First-principles data

| compound | space group | system | method | remark | result |
|---|---|---|---|---|---|
| orthorhombic GaY2Si2 | #71 | (100) slab, 4.0-Å-thick slab | DFT (r2SCAN) | - | E_vac − EF 3.37 eV |
| tetragonal Sn3GaZn4Sr2 | #115 | neutral V_Zn defect (site 3 of 3), supercell of 30 atoms | DFT (r2SCAN) | - | D(E) averaged from about 0.4 eV below to about 0.4 eV above EF 0.286 states/eV per atom |
| AcMnOTe2 | C2/m | neutral Ac interstitial, 30-atom cell | DFT (r2SCAN) | not the ground state | D(E) averaged from about 0.4 eV below to about 0.4 eV above EF 0.206 states/eV per atom; spin polarization around the Fermi energy 85.44 %; total spin magnetic moment of the cell 27 μ_B; highest spin moment of any atom 4.158 μ_B |
| monoclinic Cu2AuAg7Mn | #8 | - | DFT (LDA) | - | D(E) averaged from about 0.4 eV below to about 0.4 eV above EF 0.314 states/eV per atom; spin polarization around the Fermi energy -14.78 %; highest spin moment of any atom 3.900 μ_B |
| Sc5GeS4 | - | film, in (110) orientation,, thickness ≈ 12 Å, indexed as {210} in the underlying cubic cell, In substituted for the outermost Sc | HSEsol+SOC | - | E_vac − EF 4.38 eV |
| tetragonal NiGe4 | #125 | (101) slab, 7.6-Å-thick slab | vdW-DF-C09 | doubtful | D(E) averaged from about 0.2 eV below to about 0.2 eV above EF 0.303 states/eV per atom |
| Ni5Cu7 | Pmm2 | neutral Ni vacancy (site 4 of 5), 48-atom cell, Ni-rich | DFT (r2SCAN) | - | formation energy E_f 1.51 eV |
| cubic ZnCuScMg | #216 | (110) slab, 4.5-Å-thick slab | v2-sregTM | - | E_vac − EF 3.94 eV |
| tetragonal Zn4Zr3Se | #140 | S_Se defect, substituted fraction x = 1/4 | HISS | - | D(E) averaged from about 0.4 eV below to about 0.4 eV above EF 0.389 states/eV per atom |
| BaSrCl4 | R-3m | - | PBEsol+D3(BJ) | - | theoretical band-gap energy 5.14 eV |
| hexagonal In4Pd2Sc3 | #174 | neutral Pd_Sc defect, vs. pure elements, 27 atoms/cell | hybrid DFT (HSE06) | doubtful: it includes the strain energy of another functional's geometry | formation energy E_f 1.17 eV |
| tetragonal PdCa3Ba | #107 | - | PET-OMat-S (machine-learned potential) | - | Voigt–Reuss–Hill shear modulus 10.31 GPa; aggregate Young's modulus Y (VRH) 25.86 GPa; C11 40.14 GPa; C12 12.27 GPa; C13 8.80 GPa; C33 23.62 GPa |
| cubic TlSr | #221 | (110) slab, 11.4-Å-thick slab | hybrid DFT (HSE06) | - | E_vac − EF 2.94 eV |
| triclinic Zr3HfS4Se4 | #1 | neutral Se_i defect, vs. pure elements, 24 atoms/cell | PET-OMat-S+D3(BJ) (machine-learned potential) | - | formation energy E_f 1.64 eV |
| tetragonal CuPdHf2 | #123 | (110) slab, 6.9-Å-thick slab | hybrid DFT (HSE06) | - | theoretical band-gap energy 0.00 eV |
| Pb4SSe3 | P-1 | Sb substituting for S, 1 in 4 | hybrid DFT (HSE06) | doubtful: it includes the strain energy of another functional's geometry | substitution energy E_sub 1.98 eV |